{"compound": "trigonal GeSb4Te4", "space_group": "#164", "method": "r2SCAN+D4", "bulk modulus [GPa]": 33}
{"compound": "monoclinic Nb22Se5S6", "space_group": "#12", "method": "DFT (r2SCAN)", "bulk modulus [GPa]": 95}
{"compound": "tetragonal NaTaN2", "space_group": "#122", "method": "DFT (r2SCAN)", "bulk modulus [GPa]": 72}
{"compound": "monoclinic YHfF7", "space_group": "#4", "method": "DFT (r2SCAN)", "bulk modulus [GPa]": 54}
{"compound": "Mn3O2(TeO3)2", "space_group": "C2/m", "method": "r2SCAN+U+rVV10", "bulk modulus [GPa]": 48}
{"compound": "rhombohedral Zr5C3S2", "space_group": "#166", "method": "DFT (r2SCAN)", "bulk modulus [GPa]": 181}
{"compound": "tetragonal La3O4I", "space_group": "#123", "method": "DFT (r2SCAN)", "bulk modulus [GPa]": 57}
{"compound": "monoclinic K4Na14Ba9O18", "space_group": "#12", "method": "r2SCAN+rVV10", "bulk modulus [GPa]": 49}
{"compound": "rhombohedral CsSc4B6O2", "space_group": "#166", "method": "r2SCAN+rVV10", "bulk modulus [GPa]": 154}
{"compound": "hexagonal CsHf8Ta8C8P4Se8", "space_group": "#187", "method": "DFT (r2SCAN)", "bulk modulus [GPa]": 59}
{"compound": "Cu2CdHfS4", "space_group": "P-42m", "method": "DFT (r2SCAN)", "bulk modulus [GPa]": 58}
{"compound": "hexagonal TiNb2S6", "space_group": "#193", "method": "r2SCAN+rVV10", "bulk modulus [GPa]": 47}
{"compound": "orthorhombic SrZnO2", "space_group": "#62", "method": "r2SCAN+rVV10", "bulk modulus [GPa]": 106}
{"compound": "monoclinic Ba2WRe2O12", "space_group": "#15", "method": "DFT (PBEsol)", "bulk modulus [GPa]": 29}
{"compound": "MgSc4Al6O16", "space_group": "Cm", "method": "DFT (r2SCAN)", "bulk modulus [GPa]": 160}
{"compound": "orthorhombic Ir5Ge3", "space_group": "#55", "method": "DFT (r2SCAN)", "bulk modulus [GPa]": 225}
{"compound": "orthorhombic NiSbAsO4", "space_group": "#26", "method": "r2SCAN+U", "bulk modulus [GPa]": 67}
{"compound": "monoclinic In4Nb7Mo5O24", "space_group": "#11", "method": "DFT (r2SCAN)", "bulk modulus [GPa]": 82}
{"compound": "orthorhombic Zr3N4", "space_group": "#65", "method": "DFT (r2SCAN)", "bulk modulus [GPa]": 197, "measured": "Zr3N4 (cubic (c-Zr3N4), I-43d): bulk modulus = 219 GPa"}
{"compound": "trigonal LiAl7O2N6", "space_group": "#164", "method": "DFT (r2SCAN)", "bulk modulus [GPa]": 175}
{"compound": "trigonal Pt6Ag9F2", "space_group": "#162", "method": "DFT (r2SCAN)", "bulk modulus [GPa]": 146}
{"compound": "trigonal HfCd", "space_group": "#164", "method": "DFT (r2SCAN)", "bulk modulus [GPa]": 84}
{"compound": "tetragonal Sr12Ga4Al10O32Te", "space_group": "#82", "method": "DFT (r2SCAN)", "bulk modulus [GPa]": 93}
{"compound": "Si2O(BO3)2", "space_group": "P321", "method": "DFT (r2SCAN)", "bulk modulus [GPa]": 12}
{"compound": "rhombohedral KGdO2", "space_group": "#166", "method": "DFT (r2SCAN)", "bulk modulus [GPa]": 84}
{"compound": "TiOsCl6", "space_group": "Fdd2", "method": "r2SCAN+U", "bulk modulus [GPa]": 31}
{"compound": "triclinic KMnS2", "space_group": "#2", "method": "DFT (r2SCAN)", "bulk modulus [GPa]": 28}
{"compound": "tetragonal BaSc2HfInCO", "space_group": "#129", "method": "DFT (r2SCAN)", "bulk modulus [GPa]": 54}
{"compound": "monoclinic Ni6Pt", "space_group": "#12", "method": "DFT (r2SCAN)", "bulk modulus [GPa]": 212}
{"compound": "Pt3In2", "space_group": "Pnma", "method": "DFT (r2SCAN)", "bulk modulus [GPa]": 161}
{"compound": "rhombohedral Mn9Cu2Al5", "space_group": "#166", "method": "DFT (r2SCAN)", "bulk modulus [GPa]": 83}
{"compound": "tetragonal Tb5Ag2Sb", "space_group": "#140", "method": "r2SCAN+rVV10", "bulk modulus [GPa]": 65}